First-principles data

PBEsol on HSE06 geometries predicts that Si$_\text{Zr}$–Sr$_\text{Zr}$ in monoclinic zirconium oxide (charge -1, spin 1/2, about C1 symmetry, nucleus: Zr with 7 O at 2.08 to 2.27 Å, 2.27 Å from the atom with the most spin) (remark: this charge is never the stable one) has an e²qQ/h (⁹¹Zr) of -36.0 MHz and a N↑ − N↓ in the atom's Voronoi cell of -0.012 electrons.